a regular O atom near the interface of Al2O3 on cation-terminated In0.5Ga0.5As(001) (1.5 Å into the amorphous Al2O3 from interface 2, the lower cation-terminated (001) face of In0.5Ga0.5As against Al2O3, total charge +1, reaction: H in a bond of the channel → H on the interface's O) was studied in r2SCAN + harmonic transition-state theory (remark: one path at one site in one model; the bonds that change differ from those named; only H's modes are counted; no tunnelling; not checked against measurements), where its forward-rate isotope ratio, H over D, at T = 125 °C equals 2.1 and its forward-rate isotope ratio, H over D, at T = 400 °C equals 1.7. Within r2SCAN + harmonic transition-state theory, a near-interface Ga dangling bond with three N back-bonds at SiO2 on both polar faces of Al0.25Ga0.75N (0.6 Å into the Al0.25Ga0.75N from interface 1, the metal face, (0001), of Al0.25Ga0.75N against SiO2, total charge 0, reaction: Ga-H + H′2 → Ga-H′ + HH′) (remark: one path at one site in one model; more than one step, with one saddle converged; only H's modes are counted, with one too many at the saddle; no tunnelling; not checked against measurements) is found to have a forward-rate isotope ratio, H over D, at T = 125 °C of 1.7, a forward-rate isotope ratio, H over D, at T = 400 °C of 1.5, a reverse H/D kinetic isotope effect at 125 °C of 1.7 and a reverse H/D kinetic isotope effect at 400 °C of 1.5. Within r2SCAN + harmonic transition-state theory, a Si dangling bond (backed by three Si, a centre of the Pb family) near the interface of SiO2 on Si(001), model 2 (1.1 Å into the Si from interface 1, total charge 0, reaction: Si-H → bare Si + H in a nearby bond) (remark: one path at one site in one model; only H's modes are counted; no tunnelling; the same calculation in HSE06 missed its lab check) is found to have a forward-rate isotope ratio, H over D, at T = 125 °C of 2.0, a forward-rate isotope ratio, H over D, at T = 400 °C of 1.6, a reverse H/D kinetic isotope effect at 125 °C of 1.8 and a reverse H/D kinetic isotope effect at 400 °C of 1.6. Within r2SCAN + harmonic transition-state theory, oxygen vacancy (V_O) close to the interface between amorphous Hf0.5Zr0.5O2 and amorphous SiO2 (1.2 Å into the amorphous Hf0.5Zr0.5O2 from interface 1, total charge +2, reaction: H in the O vacancy + H on a nearby anion → the vacancy + H2) (remark: one path at one site in one model; may include a change elsewhere in the stack; only H's modes are counted; no tunnelling; not checked against measurements) is found to have a forward-rate isotope ratio, H over D, at T = 125 °C of 4.6, a forward-rate isotope ratio, H over D, at T = 400 °C of 2.6, a reverse H/D kinetic isotope effect at 125 °C of 2.5 and a reverse H/D kinetic isotope effect at 400 °C of 2.1. Within r2SCAN + harmonic transition-state theory, an O vacancy near the SiO2/Si0.75Ge0.25(110) interface, Si0.75Ge0.25 coherently strained to Si (0.1 Å into the Si0.75Ge0.25 from interface 1, total charge 0, reaction: Si-Si + H2 → Si-H + H-Si) (remark: one path at one site in one model; only H's modes are counted; no tunnelling; not checked against measurements) is found to have a forward-rate isotope ratio, H over D, at T = 125 °C of 1.9, a forward-rate isotope ratio, H over D, at T = 400 °C of 2.0, a reverse H/D kinetic isotope effect at 125 °C of 2.2 and a reverse H/D kinetic isotope effect at 400 °C of 1.8. Within r2SCAN + harmonic transition-state theory, a near-interface In dangling bond back-bonded to two As and two O atoms at Al2O3 on In-terminated InAs(001) (1.0 Å into the InAs from interface 1, the upper cation-terminated (001) face of InAs against Al2O3, total charge 0, reaction: In-H → bare In + H in a nearby bond) (remark: one path at one site in one model; the bonds that change differ from those named; HSE06 and r2SCAN have different tops; a lower spin state wasn't relaxed; only H's modes are counted; no tunnelling; not checked against measurements) is found to have a forward-rate isotope ratio, H over D, at T = 125 °C of 2.3, a forward-rate isotope ratio, H over D, at T = 400 °C of 1.7, a reverse H/D kinetic isotope effect at 125 °C of 2.4 and a reverse H/D kinetic isotope effect at 400 °C of 1.8. Within r2SCAN + harmonic transition-state theory, dangling bond on a silicon atom with two Si and one O nearest neighbors, in the vicinity of the interface of the Si(001)/SiO2/Al2O3 stack (0.5 Å into the Si from interface 1, the upper (001) face of Si against SiO2, total charge 0, reaction: Si• + H2 → Si-H + H) (remark: one path at one site in one model; the released atom ends up bonded, not free; only H's modes are counted; no tunnelling; the same calculation in HSE06 missed its lab check) is found to have a forward-rate isotope ratio, H over D, at T = 125 °C of 5.1, a forward-rate isotope ratio, H over D, at T = 400 °C of 3.0, a reverse H/D kinetic isotope effect at 125 °C of 3.3 and a reverse H/D kinetic isotope effect at 400 °C of 2.0. a regular Si-N bond near the interface of nitrided SiO2 on the polar faces of 4H-SiC (1.6 Å into the amorphous SiO2 from interface 1, the Si face, (0001), of 4H-SiC against nitrided SiO2, total charge 0, reaction: Si-N + HF → Si-F + H-N) was studied in r2SCAN + harmonic transition-state theory (remark: one path at one site in one model; may include a change elsewhere in the stack; only H's modes are counted; no tunnelling; not checked against measurements), where its forward-rate isotope ratio, H over D, at T = 125 °C equals 3.4, its forward-rate isotope ratio, H over D, at T = 400 °C equals 2.3, its reverse H/D kinetic isotope effect at 125 °C equals 3.9 and its reverse H/D kinetic isotope effect at 400 °C equals 2.4. Within r2SCAN + harmonic transition-state theory, nitrogen vacancy near the Si3N4/Si(001) interface (0.5 Å into the Si from interface 2, total charge +1, reaction: among the atoms of the N vacancy + H2, a step that breaks Si-Si and H-H and forms Si-H, Si-H and Si-H) (remark: one path at one site in one model; a more direct path may be much lower; only H's modes are counted, with one too many at the saddle; no tunnelling; not checked against measurements) is found to have a forward-rate isotope ratio, H over D, at T = 125 °C of 1.7, a forward-rate isotope ratio, H over D, at T = 400 °C of 1.4, a reverse H/D kinetic isotope effect at 125 °C of 0.9 and a reverse H/D kinetic isotope effect at 400 °C of 0.9. Within r2SCAN + harmonic transition-state theory, a regular Si-O bond near the interface of Si4O5N2 on Si(001) (1.3 Å into the Si from interface 2, total charge 0, reaction: Si-O + H2 → Si-H + H-O) (remark: one path at one site in one model; only H's modes are counted; no tunnelling; not checked against measurements) is found to have a forward-rate isotope ratio, H over D, at T = 125 °C of 2.3, a forward-rate isotope ratio, H over D, at T = 400 °C of 2.1, a reverse H/D kinetic isotope effect at 125 °C of 4.1 and a reverse H/D kinetic isotope effect at 400 °C of 2.5. Within r2SCAN + harmonic transition-state theory, an O vacancy near the interface of SiO2 on the polar faces of GaN (1.1 Å into the amorphous SiO2 from interface 2, the N face, (000-1), of GaN against SiO2, total charge 0, reaction: Si-Si + H2 → Si-H + H-Si) (remark: one path at one site in one model; only H's modes are counted; no tunnelling; not checked against measurements) is found to have a forward-rate isotope ratio, H over D, at T = 125 °C of 1.7, a forward-rate isotope ratio, H over D, at T = 400 °C of 1.9, a reverse H/D kinetic isotope effect at 125 °C of 3.0 and a reverse H/D kinetic isotope effect at 400 °C of 2.1. Within r2SCAN + harmonic transition-state theory, threefold-coordinated Si atom bonded to two Si and one O, close to the HfSiO4/Si(001) interface (0.6 Å into the Si from interface 2, the lower (001) face of Si against HfSiO4, total charge 0, reaction: Si-H → bare Si + H on a nearby anion) (remark: one path at one site in one model; only H's modes are counted, with one too many at the saddle; no tunnelling; the same calculation in HSE06 missed its lab check) is found to have a forward-rate isotope ratio, H over D, at T = 125 °C of 0.8, a forward-rate isotope ratio, H over D, at T = 400 °C of 0.9, a reverse H/D kinetic isotope effect at 125 °C of 1.6 and a reverse H/D kinetic isotope effect at 400 °C of 1.3.